DFT results

## amorphous In-Ga-O with In:Ga = 1:5, metal atom (of those within 4 Å) whose 1s level changes most at interstitial H (charge +1)
LAK ΔSCF on r2SCAN geometries results
remark: not checked against measurements; a learned potential made the glass; without the cell's charged background, about 0.2 eV higher per unit of positive charge; some sites include a lasting rearrangement of the glass
In 3d binding energy minus its mean value in the defect-free film (minimum over 8 In sites): -0.39 eV
shift in In 3d core-electron binding energy (ΔCEBE) from the In average of the film without defects, maximum of 8 indium sites: 0.32 eV
mean In 3d binding energy of the 3 sites bound to 5 O minus that of all In atoms in the defect-free film: 0.01 eV
mean In 3d binding energy of the 5 sites bound to 6 O minus that of all In atoms in the defect-free film: -0.09 eV

## amorphous In-Ga-O with In:Ga = 1:1, In atom (neighbours O at 2.05, 2.06, 2.08, 2.21 and 2.35 Å; nearest metal In at 3.01 Å; 2.61 Å from the defect) at interstitial H (charge +1; as a hydroxyl; nearest metals In at 2.6 Å, In at 2.6 Å, In at 3.0 Å, In at 3.4 Å and In at 3.4 Å)
HSE06 ΔSCF on r2SCAN geometries results
remark: not checked against measurements; a learned potential made the glass; without the cell's charged background, about 0.2 eV higher per unit of positive charge
In 3d core-level binding energy shift relative to the In average in the defect-free film: -0.02 eV

## amorphous indium gallium zinc oxide with an atomic ratio of In:Ga:Zn = 3:2:1, In atom (neighbours O at 1.98, 2.09, 2.12, 2.20 and 2.29 Å; nearest metal Ga at 2.93 Å; 2.26 Å from the defect) at an O vacancy (charge +2; the missing O was bonded to 1 In, 2 Ga and 1 Zn; nearest metals In at 2.3 Å, Zn at 2.4 Å, Ga at 2.6 Å, Ga at 2.7 Å and Ga at 3.1 Å)
LAK ΔSCF on r2SCAN geometries results
remark: not checked against measurements; a learned potential made the glass; without the cell's charged background, about 0.2 eV higher per unit of positive charge
In 3d core-level binding energy shift relative to the In average in the defect-free film: 0.24 eV

## amorphous indium gallium zinc oxide with an atomic ratio of In:Ga:Zn = 1:3:6, In atom (neighbours O at 2.10, 2.20, 2.25 and 2.27 Å; H at 1.78 Å; nearest metal Zn at 2.95 Å; 1.78 Å from the defect) at an O vacancy holding one H (charge -1; as H on metal; the missing O was bonded to 1 In, 1 Ga and 2 Zn; nearest metals Zn at 1.5 Å, Ga at 1.7 Å, Zn at 2.0 Å, In at 2.6 Å and Ga at 3.5 Å)
r2SCAN ΔSCF results
remark: not checked against measurements; a learned potential made the glass; metals trap two of the electrons, and in HSE06 such forms are almost never as stable as charge +1; without the cell's charged background, about 0.2 eV higher per unit of positive charge
In 3d core-level binding energy shift relative to the In average in the defect-free film: -0.16 eV